[r2SCAN+rVV10] F-Si(110) surface with each top Si atom singly terminated, etch step (*Si)(*SiF)2SiF + H2O(g) → (*Si)(*SiF)2Si(OH) + HF(g) (H2O replacing F), 1.25 nm² supercell (remark: this method missed its lab check on barriers): forward barrier from the adsorbed state = 1.16 eV, relative TS energy (separated reactants = 0) = 0.73 eV, reverse barrier from the adsorbed products = 0.41 eV
[PBE0-D3(BJ) on r2SCAN+rVV10 geometries] amorphous CaMgSi2O6, one H2O molecule, at one cell's bottleneck, centred 1.51 Å from the nearest atom of the undisturbed glass, closest contact H to O 1.24 Å (remark: not checked against measurements; a learned potential made the glass; bonds of the glass change; for the intact gas, which may also react with the glass; the gas reacts beyond the saddle; a lower path may be missing): bottleneck energy of the easiest permeation path through the glass, relative to the permeant in vacuum = 0.71 eV, overall diffusion barrier along the optimal minimum-energy path (MEP) through the glass, referenced to the lowest-energy site = 1.88 eV